| Compound | Space group | Case | Functional | Result |
|---|---|---|---|---|
| NaCrSSe | R3m | (11-20) surface, 5.5 Å film | PBE | magnetization M 0.75 μ_B/atom |
| orthorhombic HfSnO$_{4}$ | Cmmm | (010) face, 13.8 Å thin film | SevenNet-0 (machine-learned potential) | γ$_{surf}$ 1.05 J m⁻² |